DFT results

Crystal; Space group; System; Method; Remark; Result
Al3As2Sb; Pmn21, orthorhombic; (010) slab, 12.4-Å-thick slab; rVV10; -; ionization potential 5.11 eV
Cu2ZnSnSeTe3; Cm; (010) surface, 8.5 Å film; GAM; -; electron affinity 3.52 eV
Sc2ZrO; Cmmm, orthorhombic; (100) slab, 9.5-Å-thick slab; DFT (LDA); doubtful: it includes the strain energy of another functional's geometry; surface energy 1.47 J/m2
EuAu2Ge2; I4/mmm, tetragonal; (100) slab, 4.4-Å-thick slab; hybrid DFT (HSE06); -; work function 4.19 eV
Y3FeAg; P21/m, monoclinic; (010) slab, 5.7-Å-thick slab; DFT (r2SCAN); -; "mean distance to the nearest neighbour 2.602 Å; distance between the film's outermost nuclei 4.271 Å; shortest distance between two atoms 2.236 Å"
Li3CeSb2; P-3m1; (10-10) surface, 11.8 Å film; PBEsol+SOC; -; surface energy 1.01 J/m2
Sc2CuS; Cmcm; (110) surface, 10.5 Å film; DFT-PBEsol; -; calculated band gap 0.00 eV
CuCd2GaS4; Cm, monoclinic; neutral Cu_Ga defect, 32-atom cell, μ_i = μ_i(pure element); DFT-PBEsol; -; formation energy 1.48 eV
MgNi3; P-4m2, tetragonal; neutral v_Ni defect (16-fold site), in the magnesium-rich limit, using a cell of 24 atoms; optB88-vdW; doubtful: it includes the strain energy of another functional's geometry; formation energy 0.75 eV
Sr2Ag2ZrS5; C2/m, monoclinic; (010) slab, 5.8-Å-thick slab; DFT (r2SCAN); -; electron affinity 4.43 eV
Rh6CoPt2; C2/m, monoclinic; (100) slab, 21.6-Å-thick slab; r²SCAN+rVV10; -; work function 4.76 eV
Sr2AlGeP; P21/m, monoclinic; (010) slab, 16.9-Å-thick slab; HISS; doubtful: it includes the strain energy of another functional's geometry; surface energy 0.92 J/m2